DFT results

Ba2CuBr6 (P2_1/c, no. 14) was studied in r²SCAN+rVV10, where its VB effective density of states at room temperature equals 3e+20 cm^-3, its energy separation to the next valence band of the same spin equals 0.00 eV and its absolute energy difference between the majority- and minority-spin VBMs equals 0.03 eV.
FeRh2Cu2 (R-3m, no. 166) was studied in r2SCAN meta-GGA, where its spontaneous magnetization equals 0.90 T and its spin polarization ratio at the Fermi level equals -40 %.
Sr4Pd5ZnP6 (Immm, no. 71) was studied in r2SCAN meta-GGA, where its N_4d(EF) of Sr in states/(eV·Sr atom) equals 0.20, its N_4d(EF) of Pd in states/(eV·Pd atom) equals 0.24, its N_3d(EF) of Zn in states/(eV·Zn atom) equals 0.009 and its N_3p(EF) of P in states/(eV·P atom) equals 0.28.
Within r2SCAN meta-GGA, Sc3Ni2Ge4 (C2/m, no. 12) is found to have an average interband ε₂ between 800 and 2500 nm of 28.